Relaxed structures from a DFT study of interstitial He at the 90° Shockley partial in Si (Fd-3m)

They can include metastable forms and reference structures, such as a clean host or a free molecule. Learned potentials proposed many of the starting structures, and made any amorphous part.

The defect in the dipole's cell (HeSi576, charge +2), relaxed in r2SCAN:
577
Lattice="18.8433 -18.9121 -0.0004 21.0148 18.9121 -0.0003 0 0 15.3992" pbc="T T T"
Si 16.447 -12.997 0.034
Si 23.087 -12.979 0.042
Si 18.664 -12.206 0.032
Si 25.263 -12.137 0.039
Si 11.926 -9.854 0.022
Si 7.477 -6.653 0.044
Si 9.708 -5.791 0.04
Si 35.894 0.399 0.034
Si 30.677 3.44 0.029
Si 30.698 5.836 0.02
Si 32.938 6.658 0.028
Si 26.254 9.063 0
Si 28.491 9.863 0.027
Si 15.184 12.157 0.044
Si 21.765 12.207 0.027
Si 17.376 12.949 0.008
Si 23.979 12.996 0.037
Si 17.296 15.286 0.027
Si 21.01 -16.148 0.084
Si 16.548 -15.357 0.071
Si 9.699 -3.375 0.061
Si 31.946 -2.845 0.139
Si 5.08 -2.749 0.094
Si 38.091 -0.401 0.086
Si 35.353 2.725 0.072
Si 8.644 2.897 0.127
Si 4.347 3.575 0.093
Si 23.883 15.358 0.073
Si 19.46 16.141 0.06
Si 4.748 -0.393 0.242
Si 2.495 0.405 0.162
Si 9.09 0.619 0.524
Si 32.515 -0.612 0.688
Si 11.357 0.626 1.422
Si 15.738 -0.4 1.694
Si 24.662 0.406 1.728
Si 13.148 -3.479 1.821
Si 19.893 -3.548 1.837
Si 26.467 -3.535 1.848
Si 15.445 -2.747 1.822
Si 22.128 -2.739 1.835
Si 34.705 -0.573 1.76
Si 22.403 -0.387 1.77
Si 28.937 -0.425 1.761
Si 17.999 0.389 1.762
Si 18.28 2.74 1.823
Si 24.957 2.754 1.842
Si 11.772 2.909 1.783
Si 20.514 3.544 1.837
Si 13.985 3.596 1.805
Si 14.049 5.936 1.85
Si 15.267 -12.263 1.947
Si 15.266 -9.876 1.919
Si 21.949 -9.836 1.919
Si 28.517 -9.793 1.875
Si 17.502 -9.08 1.912
Si 10.81 -9.031 1.948
Si 24.147 -9.022 1.915
Si 30.737 -6.776 1.875
Si 17.546 -6.709 1.876
Si 24.178 -6.672 1.882
Si 13.083 -5.86 1.874
Si 19.78 -5.912 1.873
Si 26.386 -5.884 1.868
Si 28.681 -2.781 1.874
Si 27.25 3.498 1.853
Si 20.63 5.904 1.874
Si 27.325 5.875 1.892
Si 16.258 6.696 1.872
Si 22.86 6.699 1.884
Si 9.683 6.803 1.863
Si 16.285 9.041 1.914
Si 22.901 9.063 1.918
Si 11.899 9.818 1.872
Si 18.484 9.841 1.917
Si 25.131 9.85 1.928
Si 17.692 -16.15 1.995
Si 19.892 -15.352 2
Si 19.781 -12.993 1.961
Si 21.982 -12.195 1.959
Si 10.827 -6.626 1.952
Si 32.929 -6.016 1.988
Si 6.324 -5.886 1.974
Si 6.253 -3.514 2.008
Si 35.069 -2.885 1.963
Si 8.473 -2.651 2.021
Si 31.709 2.652 2.022
Si 5.437 2.768 2.029
Si 34.057 3.393 1.973
Si 7.567 3.663 2.038
Si 34.041 5.807 1.951
Si 7.504 5.995 1.97
Si 29.583 6.64 1.955
Si 29.603 9.04 1.953
Si 18.455 12.195 1.953
Si 25.113 12.22 1.959
Si 20.653 12.992 1.958
Si 20.55 15.35 1.992
Si 22.748 16.147 2.004
Si 32.884 -3.698 2.078
Si 1.429 -0.403 2.084
Si 39.04 0.403 2.058
Si 5.811 0.421 2.193
Si 31.115 0.346 2.266
Si 8.089 -0.314 2.383
Si 12.373 -0.309 3.416
Si 14.664 0.402 3.595
Si 27.804 0.374 3.635
Si 12.027 -2.651 3.737
Si 19.075 -0.405 3.694
Si 25.593 -0.39 3.706
Si 21.327 0.404 3.706
Si 14.992 2.747 3.724
Si 10.771 3.76 3.732
Si 18.623 -9.856 3.841
Si 25.216 -9.828 3.845
Si 14.158 -9.063 3.839
Si 20.839 -9.059 3.837
Si 27.412 -9.055 3.801
Si 14.193 -6.679 3.802
Si 20.873 -6.698 3.803
Si 27.409 -6.738 3.793
Si 29.627 -6.074 3.794
Si 16.445 -5.912 3.795
Si 23.086 -5.894 3.801
Si 29.583 -3.776 3.792
Si 16.548 -3.546 3.753
Si 23.183 -3.538 3.768
Si 18.807 -2.758 3.758
Si 25.397 -2.744 3.763
Si 28.307 2.696 3.818
Si 21.599 2.757 3.762
Si 17.215 3.531 3.751
Si 23.856 3.55 3.771
Si 17.323 5.889 3.794
Si 23.966 5.913 3.807
Si 10.775 6.065 3.778
Si 12.994 6.745 3.777
Si 19.538 6.689 3.802
Si 26.216 6.686 3.821
Si 19.577 9.049 3.839
Si 12.997 9.066 3.801
Si 15.203 9.82 3.848
Si 21.79 9.845 3.847
Si 21.002 -16.156 3.933
Si 16.513 -15.376 3.897
Si 16.427 -13.013 3.874
Si 23.075 -12.994 3.891
Si 18.648 -12.219 3.874
Si 25.249 -12.161 3.888
Si 11.921 -9.866 3.868
Si 7.479 -6.655 3.894
Si 9.709 -5.792 3.889
Si 9.701 -3.377 3.909
Si 5.078 -2.751 3.945
He 33.659 -1.555 3.862
Si 37.852 -0.407 3.92
Si 35.53 0.357 3.862
Si 35.3 2.722 3.888
Si 4.339 3.564 3.942
Si 30.679 5.826 3.914
Si 32.927 6.641 3.88
Si 26.254 9.064 3.851
Si 28.492 9.861 3.88
Si 15.178 12.15 3.905
Si 21.763 12.208 3.88
Si 17.353 12.979 3.887
Si 23.978 12.996 3.888
Si 17.267 15.328 3.939
Si 23.88 15.357 3.924
Si 19.43 16.158 3.915
Si 31.688 -2.921 3.988
Si 2.491 0.4 4.014
Si 8.646 2.897 3.976
Si 30.637 3.429 3.959
Si 4.746 -0.395 4.095
Si 31.13 -0.642 4.433
Si 9.095 0.619 4.372
Si 11.361 0.627 5.271
Si 28.932 -0.64 5.387
Si 15.74 -0.4 5.546
Si 18.001 0.387 5.615
Si 24.582 0.422 5.642
Si 11.772 2.91 5.633
Si 28.516 -9.794 5.725
Si 30.734 -6.784 5.731
Si 17.551 -6.699 5.726
Si 24.145 -6.707 5.733
Si 13.084 -5.862 5.723
Si 19.783 -5.909 5.724
Si 26.348 -5.943 5.717
Si 26.381 -3.611 5.7
Si 13.15 -3.48 5.67
Si 19.89 -3.547 5.691
Si 28.581 -2.928 5.695
Si 15.447 -2.748 5.672
Si 22.121 -2.741 5.693
Si 22.353 -0.386 5.657
Si 18.28 2.738 5.674
Si 24.932 2.764 5.711
Si 20.514 3.542 5.69
Si 27.219 3.523 5.737
Si 13.986 3.596 5.655
Si 14.048 5.936 5.699
Si 20.63 5.903 5.725
Si 16.258 6.694 5.723
Si 22.86 6.698 5.736
Si 9.683 6.802 5.715
Si 11.902 9.812 5.728
Si 17.662 -16.154 5.83
Si 19.871 -15.363 5.841
Si 13.075 -13.033 5.807
Si 19.766 -13.004 5.806
Si 15.302 -12.223 5.797
Si 21.968 -12.21 5.807
Si 21.931 -9.854 5.769
Si 15.283 -9.85 5.767
Si 17.515 -9.065 5.761
Si 10.811 -9.034 5.797
Si 24.128 -9.049 5.765
Si 10.829 -6.629 5.801
Si 32.915 -5.974 5.82
Si 6.327 -5.887 5.823
Si 34.157 3.504 5.827
Si 27.314 5.892 5.758
Si 7.504 5.993 5.82
Si 29.574 6.651 5.828
Si 16.285 9.037 5.767
Si 29.601 9.046 5.813
Si 22.902 9.062 5.768
Si 18.483 9.839 5.767
Si 25.132 9.85 5.78
Si 18.452 12.194 5.804
Si 25.115 12.22 5.808
Si 20.646 13.001 5.804
Si 20.541 15.363 5.838
Si 22.74 16.151 5.85
Si 32.841 -3.638 5.888
Si 6.256 -3.515 5.855
Si 34.988 -2.764 5.864
Si 8.476 -2.652 5.869
Si 1.373 -0.405 5.902
Si 34.602 -0.404 5.944
Si 38.951 0.391 5.858
Si 31.925 2.658 5.868
Si 5.439 2.767 5.876
Si 7.569 3.662 5.887
Si 5.82 0.422 6.036
Si 8.096 -0.315 6.231
Si 32.295 0.316 6.201
Si 12.374 -0.309 7.266
Si 28.003 0.318 7.368
Si 14.666 0.403 7.447
Si 25.717 -0.396 7.504
Si 27.421 -6.728 7.645
Si 29.642 -6.047 7.646
Si 16.447 -5.91 7.647
Si 29.639 -3.743 7.627
Si 16.547 -3.545 7.606
Si 23.185 -3.532 7.626
Si 18.805 -2.759 7.614
Si 12.028 -2.651 7.587
Si 25.401 -2.742 7.616
Si 19.059 -0.404 7.561
Si 21.302 0.407 7.584
Si 14.991 2.749 7.575
Si 28.376 2.664 7.621
Si 21.592 2.758 7.622
Si 17.214 3.529 7.601
Si 23.846 3.557 7.637
Si 10.771 3.76 7.583
Si 17.323 5.886 7.643
Si 10.775 6.065 7.629
Si 12.995 6.743 7.63
Si 16.444 -12.993 7.728
Si 23.075 -12.994 7.738
Si 18.662 -12.208 7.727
Si 25.25 -12.159 7.737
Si 11.925 -9.857 7.721
Si 18.629 -9.845 7.693
Si 25.22 -9.824 7.695
Si 14.163 -9.057 7.69
Si 20.844 -9.054 7.69
Si 27.419 -9.047 7.654
Si 7.48 -6.651 7.746
Si 14.195 -6.675 7.653
Si 20.876 -6.693 7.656
Si 23.09 -5.891 7.654
Si 9.711 -5.792 7.738
Si 30.708 5.794 7.748
Si 23.962 5.919 7.664
Si 19.537 6.687 7.652
Si 26.211 6.695 7.683
Si 32.941 6.656 7.732
Si 19.578 9.047 7.686
Si 12.999 9.063 7.655
Si 26.253 9.071 7.707
Si 15.198 9.835 7.689
Si 21.79 9.847 7.693
Si 28.492 9.866 7.736
Si 15.168 12.173 7.737
Si 21.765 12.21 7.722
Si 17.349 12.991 7.727
Si 23.979 12.999 7.733
Si 20.997 -16.154 7.772
Si 16.546 -15.354 7.758
Si 9.703 -3.377 7.758
Si 31.771 -2.878 7.837
Si 5.081 -2.748 7.787
Si 37.935 -0.395 7.821
Si 2.479 0.399 7.826
Si 35.673 0.408 7.847
Si 35.343 2.763 7.766
Si 8.646 2.897 7.825
Si 30.715 3.375 7.774
Si 4.336 3.564 7.786
Si 17.247 15.346 7.771
Si 23.884 15.36 7.765
Si 19.426 16.158 7.768
Si 4.739 -0.393 7.923
Si 9.098 0.621 8.22
Si 31.334 -0.597 8.253
Si 11.362 0.628 9.121
Si 29.071 -0.604 9.196
Si 15.734 -0.4 9.402
Si 26.435 -3.579 9.54
Si 13.148 -3.479 9.522
Si 19.896 -3.542 9.545
Si 28.651 -2.888 9.532
Si 15.445 -2.748 9.524
Si 22.129 -2.737 9.548
Si 22.411 -0.386 9.491
Si 17.992 0.388 9.478
Si 24.673 0.407 9.456
Si 18.275 2.738 9.528
Si 24.967 2.755 9.547
Si 11.772 2.912 9.484
Si 20.507 3.543 9.545
Si 13.985 3.6 9.507
Si 15.289 -9.841 9.62
Si 21.944 -9.841 9.62
Si 28.518 -9.791 9.577
Si 17.521 -9.059 9.614
Si 10.814 -9.03 9.649
Si 24.141 -9.035 9.615
Si 30.739 -6.777 9.582
Si 17.556 -6.693 9.578
Si 24.165 -6.689 9.583
Si 13.084 -5.86 9.574
Si 19.788 -5.904 9.577
Si 26.372 -5.917 9.567
Si 27.268 3.492 9.555
Si 14.047 5.941 9.554
Si 20.628 5.903 9.575
Si 27.334 5.871 9.593
Si 16.257 6.698 9.568
Si 22.855 6.703 9.588
Si 9.683 6.804 9.566
Si 16.284 9.043 9.606
Si 22.901 9.067 9.617
Si 11.904 9.819 9.579
Si 18.484 9.841 9.61
Si 25.129 9.856 9.63
Si 18.456 12.197 9.64
Si 20.655 12.996 9.649
Si 17.696 -16.141 9.686
Si 19.897 -15.349 9.694
Si 13.085 -13.016 9.662
Si 19.782 -12.991 9.657
Si 15.313 -12.213 9.65
Si 21.982 -12.198 9.658
Si 10.828 -6.626 9.652
Si 32.924 -5.976 9.672
Si 6.325 -5.88 9.671
Si 32.862 -3.641 9.745
Si 6.255 -3.51 9.702
Si 35.002 -2.766 9.703
Si 8.477 -2.65 9.716
Si 39.062 0.414 9.713
Si 31.959 2.65 9.733
Si 5.434 2.768 9.723
Si 34.178 3.526 9.688
Si 7.565 3.663 9.736
Si 7.503 5.995 9.67
Si 29.595 6.628 9.664
Si 29.609 9.034 9.657
Si 25.114 12.226 9.656
Si 20.556 15.355 9.678
Si 22.754 16.15 9.694
Si 1.443 -0.4 9.753
Si 34.636 -0.415 9.806
Si 5.814 0.422 9.873
Si 8.092 -0.313 10.073
Si 32.361 0.316 10.123
Si 12.367 -0.309 11.117
Si 28.087 0.326 11.209
Si 25.783 -0.389 11.348
Si 14.656 0.402 11.299
Si 12.025 -2.652 11.437
Si 19.085 -0.403 11.405
Si 21.344 0.404 11.422
Si 14.989 2.747 11.425
Si 10.769 3.763 11.433
Si 18.638 -9.837 11.544
Si 25.228 -9.815 11.546
Si 14.166 -9.052 11.541
Si 20.854 -9.046 11.54
Si 27.426 -9.034 11.505
Si 14.196 -6.671 11.504
Si 20.889 -6.684 11.507
Si 27.435 -6.713 11.496
Si 29.656 -6.027 11.5
Si 16.449 -5.906 11.497
Si 23.105 -5.88 11.505
Si 29.668 -3.72 11.483
Si 16.549 -3.542 11.457
Si 23.214 -3.522 11.473
Si 18.809 -2.755 11.464
Si 25.44 -2.73 11.462
Si 28.403 2.672 11.471
Si 21.603 2.758 11.464
Si 17.209 3.534 11.452
Si 23.86 3.549 11.47
Si 17.32 5.892 11.492
Si 23.967 5.914 11.506
Si 10.774 6.069 11.481
Si 19.536 6.687 11.499
Si 26.217 6.686 11.515
Si 12.993 6.753 11.483
Si 19.579 9.044 11.529
Si 12.997 9.078 11.512
Si 26.254 9.066 11.548
Si 15.205 9.827 11.535
Si 21.79 9.846 11.543
Si 21.008 -16.149 11.63
Si 16.569 -15.343 11.61
Si 16.458 -12.982 11.579
Si 23.081 -12.986 11.591
Si 18.674 -12.199 11.578
Si 25.257 -12.151 11.589
Si 11.928 -9.85 11.573
Si 7.477 -6.649 11.59
Si 9.709 -5.79 11.588
Si 9.699 -3.375 11.609
Si 5.084 -2.747 11.639
Si 38.034 -0.394 11.642
Si 35.811 0.423 11.62
Si 35.374 2.765 11.61
Si 30.742 3.377 11.631
Si 4.345 3.571 11.64
Si 30.72 5.797 11.6
Si 32.949 6.664 11.587
Si 28.491 9.868 11.573
Si 15.187 12.159 11.578
Si 21.768 12.208 11.571
Si 17.366 12.983 11.568
Si 23.982 12.998 11.584
Si 17.282 15.336 11.599
Si 23.888 15.359 11.616
Si 19.457 16.153 11.606
Si 31.809 -2.882 11.703
Si 2.519 0.409 11.685
Si 8.643 2.899 11.675
Si 4.764 -0.391 11.779
Si 9.086 0.621 12.07
Si 31.417 -0.607 12.189
Si 11.353 0.626 12.971
Si 29.138 -0.578 13.074
Si 15.736 -0.4 13.245
Si 22.441 -0.384 13.34
Si 17.996 0.39 13.314
Si 24.717 0.405 13.304
Si 11.769 2.908 13.332
Si 28.524 -9.779 13.43
Si 17.56 -6.69 13.427
Si 24.178 -6.678 13.435
Si 30.746 -6.741 13.447
Si 13.083 -5.86 13.424
Si 19.793 -5.9 13.426
Si 26.387 -5.901 13.419
Si 26.463 -3.562 13.395
Si 13.147 -3.479 13.372
Si 19.906 -3.538 13.391
Si 28.681 -2.852 13.388
Si 15.444 -2.747 13.373
Si 22.143 -2.733 13.391
Si 18.279 2.741 13.373
Si 24.966 2.757 13.389
Si 20.514 3.545 13.388
Si 27.255 3.501 13.387
Si 13.982 3.596 13.355
Si 14.048 5.935 13.4
Si 20.629 5.906 13.424
Si 27.328 5.878 13.435
Si 16.255 6.697 13.42
Si 22.86 6.699 13.433
Si 9.686 6.814 13.417
Si 11.903 9.845 13.438
Si 17.697 -16.142 13.545
Si 13.1 -13.011 13.511
Si 19.784 -12.988 13.511
Si 15.323 -12.207 13.501
Si 21.985 -12.193 13.51
Si 15.294 -9.836 13.47
Si 21.95 -9.836 13.471
Si 17.525 -9.055 13.464
Si 10.812 -9.027 13.499
Si 24.148 -9.025 13.466
Si 10.827 -6.624 13.503
Si 32.951 -5.997 13.514
Si 6.324 -5.885 13.522
Si 35.054 -2.777 13.524
Si 34.831 -0.405 13.543
Si 34.205 3.531 13.538
Si 7.507 6.001 13.522
Si 29.581 6.654 13.493
Si 16.285 9.042 13.459
Si 29.603 9.05 13.496
Si 22.902 9.064 13.466
Si 18.489 9.828 13.456
Si 25.131 9.85 13.477
Si 18.467 12.177 13.48
Si 25.114 12.221 13.507
Si 20.659 12.991 13.5
Si 20.563 15.349 13.529
Si 22.76 16.149 13.546
Si 19.897 -15.347 13.55
Si 32.925 -3.674 13.583
Si 6.253 -3.513 13.556
Si 8.473 -2.65 13.569
Si 1.471 -0.397 13.602
Si 39.105 0.418 13.558
Si 31.994 2.666 13.594
Si 5.439 2.772 13.578
Si 7.569 3.668 13.588
Si 5.812 0.424 13.74
Si 8.089 -0.313 13.931
Si 32.632 0.366 13.919
Si 12.368 -0.309 14.965
Si 28.149 0.343 15.098
Si 14.661 0.402 15.145
Si 19.076 -0.403 15.243
Si 25.82 -0.389 15.211
Si 27.471 -6.665 15.349
Si 16.447 -5.909 15.346
Si 16.548 -3.544 15.303
Si 23.215 -3.52 15.32
Si 18.807 -2.756 15.307
Si 12.025 -2.651 15.287
Si 25.442 -2.726 15.31
Si 21.329 0.405 15.251
Si 14.991 2.747 15.272
Si 28.374 2.699 15.307
Si 21.602 2.758 15.311
Si 17.213 3.533 15.299
Si 23.86 3.549 15.317
Si 10.77 3.759 15.282
Si 17.322 5.891 15.342
Si 10.775 6.064 15.328
Si 12.995 6.743 15.328
Si 18.633 -9.843 15.394
Si 25.243 -9.795 15.396
Si 14.162 -9.056 15.391
Si 20.849 -9.048 15.39
Si 27.444 -9 15.355
Si 14.195 -6.674 15.354
Si 20.887 -6.686 15.355
Si 23.103 -5.879 15.352
Si 29.689 -5.919 15.361
Si 29.735 -3.572 15.362
Si 23.966 5.913 15.355
Si 19.537 6.69 15.351
Si 26.218 6.684 15.366
Si 19.577 9.05 15.386
Si 13 9.064 15.353
Si 15.204 9.825 15.391
Si 21.791 9.845 15.395
